Computed values

Mg$_5$Pd$_6$In intermetallic (space group Immm) by DFT (r2SCAN) → interband ε2 (0.5 eV) 66, interband ε2 (0.75 eV) 20, interband ε2 (1 eV) 9.2, interband ε2 (1.25 eV) 5.5, interband ε2 (1.5 eV) 4.4, interband ε2 (2 eV) 6.0
CaTaRh intermetallic (space group P4/nmm) by DFT (r2SCAN) → interband ε2 (3 eV) 11, interband ε2 (5 eV) 8.0
Co$_4$Ni$_3$ intermetallic (space group Immm) by DFT (r2SCAN) → interband ε2 (0.5 eV) 66, interband ε2 (0.75 eV) 44, interband ε2 (1 eV) 37, interband ε2 (1.25 eV) 28, interband ε2 (1.5 eV) 24, interband ε2 (2 eV) 21
Nb8W2Mo (space group C2/m) by DFT (r2SCAN) → interband ε2 (0.5 eV) 107, interband ε2 (0.75 eV) 56, interband ε2 (1 eV) 30, interband ε2 (1.25 eV) 23, interband ε2 (1.5 eV) 22, interband ε2 (2 eV) 24